Calculated properties

According to r2SCAN+D3(BJ)-ATM, AgAsMgO4 (Cmcm) (remark: doubtful) has a harmonic mean of the directional hole effective masses of 2.387 m_0. At the SG4 level, AsCdP3Sn2Zn (P1) (remark: doubtful: it includes the strain energy of another functional's geometry) shows a formation energy per atom of -0.1 eV/atom. At the MACE-MPA-0 (machine-learned potential) level, Nb2Pd3 (Immm) (+3% uniaxial strain along [010], other dimensions held) (remark: without LO-TO splitting) shows an ω_max(Γ) of 170 cm⁻¹. At the rVV10 level, SOCl2 (P21/m) (at 4 GPa) shows a frequency of the lowest Γ-point optical mode (negative values denote imaginary frequencies) of 68.75 cm⁻¹. According to HISS, AgGaCl3Br (P1) has a frequency of the lowest Γ-point optical mode (negative values denote imaginary frequencies) of 23.93 cm⁻¹. According to WC, Zr4PdAg3 (P4/mmm) has an average DOS within approximately ±0.2 eV of the Fermi level of 1.019 states/eV per atom. According to HISS+SOC, SrCO3 (C2/m) (on the lattice of BaCO3) has a theoretical VBM–CBM gap of 6.4 eV. At the HISS level, AgAuInSn3 (Pmm2) shows a mean atomic volume of 25 Å³/atom. According to DFT-r2SCAN, Co2MnSn3 (Cmmm) (+1% biaxial strain in the (100) plane) has a longest center-to-vertex distance in the Sn coordination polyhedron of 3.186 Å. According to r2SCAN+D3(BJ), ordered Al0.75Ga0.25O (P1) (-1.2% uniaxial strain along [001]) has an average high-frequency dielectric constant of 3.877 and a directionally averaged long-wavelength refractive index of 1.969. At the DFT-PBEsol level, BiF6Ga (R-3) (-0.5% biaxial strain in the (11-20) plane) shows a total energy per atom referenced to zero strain of 0.135 meV/atom and a direction-averaged in-plane stress σip (positive for tension) of -0.284 GPa. According to MS2, TaPd (P4/mmm) (remark: doubtful: it includes the strain energy of another functional's geometry) has a formation energy per atom of -0.3 eV/atom. At the DD-r2SCANH level, ordered Ga0.75Al0.25P (P-4m2) (+0.75% biaxial strain in the (001) plane) shows a theoretical minimum vertical band gap of 2.259 eV. According to PET-OMat-S+D3(BJ) (machine-learned potential), LaO3Y (P-6m2) has an orientation-averaged phonon thermal conductivity at 300 K of 10.16 W/m-K, a lattice contribution to the thermal conductivity normal to the c axis at 300 K of 8.187 W/m-K, a lattice contribution to the c-axis thermal conductivity at 300 K of 14.11 W/m-K and a Tr(κL)/3 at 300 K with zero isotopic mass variance of 10.16 W/m-K. According to DFT-r2SCAN, Al3FeMn2 (P4/mmm) (remark: doubtful: it relaxed to a cell whose proportions differ from the given one's by over 8%; without LO-TO splitting) has an ω_max(Γ) of 346 cm⁻¹. According to PET-OMat-S (machine-learned potential), Al3Fe2Mn (P4/mmm) has a stiffness matrix element C44 of 130.2 GPa, a Poisson's ratio (Hill) of 0.277, a speed of sound (longitudinal, polycrystalline) of 6.849 km s⁻¹, a polycrystalline transverse sound velocity of 3.804 km s⁻¹ and a Debye temperature (elastic) of 548.2 K. According to AK13, NaS2Sb (Pm) has a harmonic mean of the directional hole effective masses of 0.140 m_0. At the r2SCAN+rVV10 level, AlBa2O6Ta (Fm-3m) (remark: doubtful) shows a harmonic mean of the directional hole effective masses of 1.217 m_0. At the MS0 level, Bi2CaMn2 (P21/m) (remark: not the ground state) shows a magnetic moment of 1.5 Bohr magnetons per atom. According to rev-vdW-DF2, MgAl2Se4 (I-42m) has a Hill shear modulus of 19.32 GPa, a polycrystalline Young's modulus (Hill) of 49.92 GPa, a ΔE relative to P-42m of -0.47 meV/atom and a Poisson's ratio (Hill) of 0.292. At the DFT-r2SCAN level, K2TaRuO6 (Fm-3m) (remark: not the ground state; doubtful: the cells may be in different spin or electronic states, so their differences needn't come from the stated change) shows an average DOS within approximately ±0.2 eV of the Fermi level of 0.177 states/eV per atom. According to PET-OMat-S (machine-learned potential), BaCaInZn (F-43m) has a Hill shear modulus of 13.50 GPa, a polycrystalline Young's modulus (Hill) of 34.71 GPa, a stiffness matrix element C11 of 39.81 GPa, a stiffness matrix element C12 of 20.58 GPa, a stiffness matrix element C44 of 16.95 GPa and a Poisson's ratio (Hill) of 0.286. According to DFT-r2SCAN, Cs4NaLi3Se4 (I-42m) (remark: doubtful) has a me* of 0.74 m_0. According to PET-MAD-S 1.6 (machine-learned potential), ordered Zr1.5Hf0.5N (Amm2) (remark: without LO-TO splitting) has an ω_max(Γ) of 529 cm⁻¹.